First-principles data

Task: estimate the DFT (r2SCAN) result for SrMg₅Si₂ (Immm, No. 71).
Answer: R at λ = 450 nm 56 %, R at λ = 550 nm 58 %, R at λ = 633 nm 54 % and R at λ = 650 nm 53 %

Q: What does DFT (r2SCAN) give for Ti₃MoPd₂ (Cmmm, No. 65)?
A: The R at λ = 450 nm is 57 %, the R at λ = 550 nm is 60 %, the R at λ = 633 nm is 56 % and the R at λ = 650 nm is 56 %.

Task: estimate the DFT (r2SCAN) result for ZrV4B2 (Cmmm).
Answer: R at λ = 450 nm 55 %, R at λ = 550 nm 54 %, R at λ = 633 nm 52 % and R at λ = 650 nm 53 %

Task: estimate the DFT (r2SCAN) result for Sr₂Al₃Sn (R-3m, No. 166).
Answer: R at λ = 450 nm 55 %, R at λ = 550 nm 59 %, R at λ = 633 nm 64 % and R at λ = 650 nm 65 %

Q: What does DFT (r2SCAN) give for Sc₃Hf₂TaN₆ (C2/m, No. 12)?
A: The R at λ = 450 nm is 14 %, the R at λ = 550 nm is 79 %, the R at λ = 633 nm is 85 % and the R at λ = 650 nm is 86 %.

Q: What does DFT (r2SCAN) give for Ba₂Ga₃Si (Fmmm, No. 69)?
A: The R at λ = 450 nm is 40 %, the R at λ = 550 nm is 40 %, the R at λ = 633 nm is 45 % and the R at λ = 650 nm is 45 %.

Q: What does DFT (r2SCAN) give for V₃W₄Mo₄ (C2/m, No. 12)?
A: The R at λ = 450 nm is 56 %, the R at λ = 550 nm is 56 %, the R at λ = 633 nm is 58 % and the R at λ = 650 nm is 59 %.

Task: estimate the DFT (r2SCAN) result for Ca12Ag6In (Im-3).
Answer: R at λ = 450 nm 59 %, R at λ = 550 nm 65 %, R at λ = 633 nm 65 % and R at λ = 650 nm 65 %

Task: estimate the DFT (r2SCAN) result for TiTaSn (I4/mmm, No. 139).
Answer: R at λ = 450 nm 43 %, R at λ = 550 nm 46 %, R at λ = 633 nm 50 % and R at λ = 650 nm 51 %

Task: estimate the DFT (r2SCAN) result for ScFe₄B₂ (Cmmm, No. 65).
Answer: R at λ = 450 nm 53 %, R at λ = 550 nm 55 %, R at λ = 633 nm 56 % and R at λ = 650 nm 57 %

Task: estimate the DFT (r2SCAN) result for LaIr₄Ga₆ (P-6m2, No. 187).
Answer: R at λ = 450 nm 53 %, R at λ = 550 nm 59 %, R at λ = 633 nm 59 % and R at λ = 650 nm 59 %

Q: What does DFT (r2SCAN) give for SrLa₃Rh₈ (R3m, No. 160)?
A: The R at λ = 450 nm is 51 %, the R at λ = 550 nm is 58 %, the R at λ = 633 nm is 66 % and the R at λ = 650 nm is 67 %.

Task: estimate the DFT (r2SCAN) result for LaPd₄Bi (F-43m, No. 216).
Answer: R at λ = 450 nm 52 %, R at λ = 550 nm 51 %, R at λ = 633 nm 51 % and R at λ = 650 nm 50 %

Task: estimate the DFT (r2SCAN) result for Y₄RuCu₂In (R-3m, No. 166).
Answer: R at λ = 450 nm 41 %, R at λ = 550 nm 46 %, R at λ = 633 nm 46 % and R at λ = 650 nm 46 %

Task: estimate the DFT (r2SCAN) result for Ta₄VMo₅ (P4/mmm, No. 123).
Answer: R at λ = 450 nm 53 %, R at λ = 550 nm 52 %, R at λ = 633 nm 54 % and R at λ = 650 nm 56 %

Task: estimate the DFT (r2SCAN) result for TaMn₂ (Fd-3m, No. 227).
Answer: R at λ = 450 nm 58 %, R at λ = 550 nm 58 %, R at λ = 633 nm 57 % and R at λ = 650 nm 57 %

Task: estimate the DFT (r2SCAN) result for Pd₆Zn₅ (Immm, No. 71).
Answer: R at λ = 450 nm 54 %, R at λ = 550 nm 55 %, R at λ = 633 nm 59 % and R at λ = 650 nm 60 %

Q: What does DFT (r2SCAN) give for Mg₈IrCu₂ (C2/m, No. 12)?
A: The R at λ = 450 nm is 67 %, the R at λ = 550 nm is 69 %, the R at λ = 633 nm is 66 % and the R at λ = 650 nm is 67 %.

Q: What does DFT (r2SCAN) give for Sc6Rh5Au (Cmmm)?
A: The R at λ = 450 nm is 29 %, the R at λ = 550 nm is 42 %, the R at λ = 633 nm is 55 % and the R at λ = 650 nm is 57 %.

Task: estimate the DFT (r2SCAN) result for Cu₅AgAl₆ (P2/m, No. 10).
Answer: R at λ = 450 nm 74 %, R at λ = 550 nm 72 %, R at λ = 633 nm 71 % and R at λ = 650 nm 70 %

Q: What does DFT (r2SCAN) give for AuBiAs (P3m1, No. 156)?
A: The R at λ = 450 nm is 84 %, the R at λ = 550 nm is 86 %, the R at λ = 633 nm is 86 % and the R at λ = 650 nm is 86 %.

Task: estimate the DFT (r2SCAN) result for Ca₂Pd₆Ge (R-3m, No. 166).
Answer: R at λ = 450 nm 57 %, R at λ = 550 nm 55 %, R at λ = 633 nm 55 % and R at λ = 650 nm 55 %

Q: What does DFT (r2SCAN) give for CaMgGe₂ (Pnma, No. 62)?
A: The R at λ = 450 nm is 48 %, the R at λ = 550 nm is 45 %, the R at λ = 633 nm is 41 % and the R at λ = 650 nm is 40 %.

Task: estimate the DFT (r2SCAN) result for Y₂CuAl₂ (C2/m, No. 12).
Answer: R at λ = 450 nm 44 %, R at λ = 550 nm 47 %, R at λ = 633 nm 55 % and R at λ = 650 nm 56 %